Computed values

TM gives the TaNi (001) surface (P4/nmm) (film thickness 11.5 Å) an electronic density of states near the Fermi level (within about 0.2 eV) of 0.828 states/eV per atom. HSE06 gives VWGeSi3 (P4mm) an electronic density of states near the Fermi level (within about 0.2 eV) of 0.251 states/eV per atom. HSEsol predicts that the (110) surface of Sc5AuAl4 (P4/mmm) (4.8 Å film) has an electronic density of states near the Fermi level (within about 0.2 eV) of 0.635 states/eV per atom. HSE06 predicts that the Co2AgCu (11-20) surface (R-3m) (film thickness 7.7 Å) has an electronic density of states near the Fermi level (within about 0.2 eV) of 0.323 states/eV per atom, a spin polarisation in the vicinity of the Fermi level of -13.72 % and a max. atomic spin moment ms of 2.080 μB. PBEsol predicts that the Ti3In2 (10-11) surface (R-3m) (film thickness 11.7 Å) has an electronic density of states near the Fermi level (within about 0.2 eV) of 1.206 states/eV per atom, a spin polarisation in the vicinity of the Fermi level of -18.27 % and a max. atomic spin moment ms of 0.553 μB. vdW-DF3-opt2 predicts that the Pd2CuIn4 (10-11) surface (R-3m) (film thickness 10.9 Å) has an electronic density of states near the Fermi level (within about 0.2 eV) of 0.401 states/eV per atom. PBEsol predicts that Ti2CSb (P63/mmc) has an electronic density of states near the Fermi level (within about 0.2 eV) of 0.666 states/eV per atom, a G_VRH of 62.94 GPa, a polycrystalline Young's modulus (Hill) of 165.8 GPa, an elastic stiffness coefficient c11 of 217.9 GPa, an elastic stiffness coefficient c12 of 152.0 GPa and an elastic stiffness coefficient c13 of 92.77 GPa. PBEsol gives the CaLa (110) surface (P4/nmm) (film thickness 7.9 Å) an electronic density of states near the Fermi level (within about 0.2 eV) of 1.442 states/eV per atom. AM05 gives a slab model of the (110) surface of NbRh2Al3 (≈8-Å-thick layer, indices in the ordered crystal's lattice basis) an electronic density of states near the Fermi level (within about 0.2 eV) of 0.633 states/eV per atom. PBEsol gives the (001) surface of Hf2IrPd (C2/m) (13.3 Å film) an electronic density of states near the Fermi level (within about 0.2 eV) of 0.760 states/eV per atom. r2SCAN predicts that Ti4CuGaN2 (P-6m2) has an electronic density of states near the Fermi level (within about 0.2 eV) of 0.508 states/eV per atom. HSE06 predicts that the Sc3Sb2S (11-20) surface (P-3m1) (film thickness 7.8 Å) has an electronic density of states near the Fermi level (within about 0.2 eV) of 0.338 states/eV per atom. r²SCAN+rVV10 gives the TiCoNiZn (110) surface (F-43m) (film thickness 4.1 Å) an electronic density of states near the Fermi level (within about 0.2 eV) of 0.672 states/eV per atom. HSE06 gives the Nb4Mo (110) surface (I4/m) (film thickness 20.6 Å) an electronic density of states near the Fermi level (within about 0.2 eV) of 0.880 states/eV per atom. HSE06 gives Au8Cu (I4/mmm) an electronic density of states near the Fermi level (within about 0.2 eV) of 0.222 states/eV per atom. r2SCAN gives the Ge5Si3C2 (010) surface (Imm2) (film thickness 3.6 Å) (remark: doubtful) an electronic density of states near the Fermi level (within about 0.2 eV) of 0.255 states/eV per atom. PBEsol predicts that a slab model of the (100) surface of Fe5Rh (about 13 Å thick, with copper in place of the outermost iron) has an electronic density of states near the Fermi level (within about 0.2 eV) of 0.910 states/eV per atom, a spin polarisation in the vicinity of the Fermi level of -4.76 % and a max. atomic spin moment ms of 2.656 μB. r2SCAN predicts that the (100) surface of TiNi3 (I4/mmm) (5.3 Å film) has an electronic density of states near the Fermi level (within about 0.2 eV) of 0.990 states/eV per atom. LDA gives MoMnFeGa (F-43m) an electronic density of states near the Fermi level (within about 0.2 eV) of 0.317 states/eV per atom and an average vF of 2.650 10⁵ m/s. PBEsol predicts that the Sr6Rh2Ag (11-20) surface (P-31m) (film thickness 3.7 Å) has an electronic density of states near the Fermi level (within about 0.2 eV) of 0.818 states/eV per atom. SOGGA predicts that the Sr2Ag3In6 (10-10) surface (P-62m) (film thickness 21.9 Å) (remark: doubtful) has an electronic density of states near the Fermi level (within about 0.2 eV) of 0.398 states/eV per atom. PBEsol gives the (110) surface of NbPt2 (Immm) (6.8 Å film) an electronic density of states near the Fermi level (within about 0.2 eV) of 0.619 states/eV per atom. r2SCAN gives the Ti2PtCuAl2 (11-20) surface (P-6m2) (film thickness 6.5 Å) an electronic density of states near the Fermi level (within about 0.2 eV) of 0.971 states/eV per atom. r²SCAN+rVV10 gives the (101) surface of RhCo4Al5 (P4/mmm) (11.2 Å film) an electronic density of states near the Fermi level (within about 0.2 eV) of 0.329 states/eV per atom, a spin polarisation in the vicinity of the Fermi level of 27.74 % and a max. atomic spin moment ms of 1.809 μB.